compound  system  method  remark  initial-state O 1s binding-energy shift (relative to its element's mean in the defect-free film) [eV]  initial-state O 1s binding-energy shift (relative to the same atom without the defect) [eV]
low-density amorphous structure of InGaZnO₄ at 5.53 grams per cubic centimetre  O atom (bonded to 1 In, 1 Ga and 2 Zn; to 1 In, 1 Ga and 1 Zn without the defect; 2.58 Å from the defect) at an O vacancy (charge 0; the missing O was bonded to 1 In, 1 Ga and 1 Zn; nearest metals Ga at 1.6 Å, In at 1.8 Å, Zn at 1.9 Å, Zn at 3.1 Å and Zn at 3.1 Å)  r²SCAN  not checked against measurements; a learned potential made the glass; includes a lasting rearrangement of the glass; with the core hole its sign may differ  0.02  0.15